Calculations on vanadium incorporated on the W sublattice (next to 10 Si) in ordered WGe₀.₅Si₁.₅ (Cmmm, no. 65) (1/8 substitution) with PBEsol yield a density of states within about 0.4 eV of the Fermi level of 0.207 states/eV per atom.
Calculations on ordered Ga₀.₄Al₀.₆ (C2/m, no. 12) with PBE (remark: doubtful) yield a density of states within about 0.4 eV of the Fermi level of 0.373 states/eV per atom.
Calculations on the point defect Zr_Ti⁰ (site 4 of 6) in ordered Zr₀.₄Ti₀.₆ (Cm, no. 8) (30-atom supercell) with PBEsol yield a density of states within about 0.4 eV of the Fermi level of 1.254 states/eV per atom.
Calculations on Ca₂Mg₂HfScGe₄ (Amm2, no. 38) with PBEsol yield a density of states within about 0.4 eV of the Fermi level of 0.368 states/eV per atom and an energy of mixing from CaMgHfGe2 and CaMgScGe2 in the Cmmm structure of -4.669 meV/atom.